First-principles data

crystal, system, theory, remark, electron affinity χ [eV]
ordered Sc₂Se₁.₅Te₁.₅, isolated sheet, hybrid DFT (HSE06), -, 4.6
germanium monosulfide, "isolated sheet, biaxial strain ε_∥ = -0.5%", HSE06@PBE, -, 3.1
GeSb₂SeTe₃, "isolated sheet, uniaxial ε = -1% along the shortest lattice translation", PBE0@PBE, doubtful, 4.7
ordered GaTe₀.₅Se₀.₂₅S₀.₂₅, "isolated sheet, uniaxial Δa/a_0 = +2% at fixed transverse dimensions, with a the shortest lattice vector", DFT (PBE), doubtful, 4.1
GeGaSbTe4, "sheet, +3.6% biaxial strain in its plane", DFT (PBEsol), doubtful, 4.4
tin(IV) sulfide, isolated sheet, DFT-LDA, -, 5.4
PbBi2Te4, sheet, DFT (PBEsol), -, 4.4
ScInSe₂Te, isolated sheet, DFT-LDA, doubtful, 5.6
ordered W₀.₅Mo₀.₅O₃, "isolated sheet, biaxial strain ε_∥ = -0.75%", DFT (r2SCAN), doubtful, 8.0
Sn3PbS2Se2, sheet, DFT (PBEsol), doubtful, 3.1
ordered W₀.₅Mo₀.₅S₂, isolated sheet, DFT (PBEsol), -, 4.2
In₆Se₅S, "isolated sheet, biaxial strain ε_∥ = -2.4%", DFT-LDA, -, 4.3
tungsten telluride, "isolated sheet, uniaxial ε = +1.5% along the shortest lattice translation", DFT (PBEsol), -, 3.6
SnSSe, sheet, DFT (PBE), doubtful, 5.4
ordered Mo₀.₂₅W₀.₇₅Se₁.₅Te₀.₅, "isolated sheet, in-plane uniaxial ε = -1%, ⊥ shortest lattice translation", HSE06@PBE, doubtful, 3.1
GaSbS₃, isolated sheet, HSE03, doubtful, 4.3
ordered Hf₀.₅Ti₀.₅S₃, isolated sheet, DFT (PBEsol), doubtful, 5.3
Sb₂SSeTe, "isolated sheet, biaxial strain ε_∥ = +3%", PBE+D3(BJ), doubtful, 4.4
InSb₃Se₆, isolated sheet, HSE06@PBE, doubtful, 4.4
GeCrTe3, "sheet, +4% biaxial strain in its plane", revPBE, -, 4.6
SnBiSbSe₄, isolated sheet, DFT (PBEsol), -, 4.9
MnBi₂S₄, "isolated sheet, biaxial strain ε_∥ = -0.5%", DFT (PBEsol), -, 4.7
BiSbS₃, "isolated sheet, biaxial strain ε_∥ = +1.6%", DFT (PBEsol), -, 5.2
NaSbSeTe, "isolated sheet, uniaxial ε = -2.4% along the shortest lattice translation", r2SCAN+D3(BJ), -, 4.3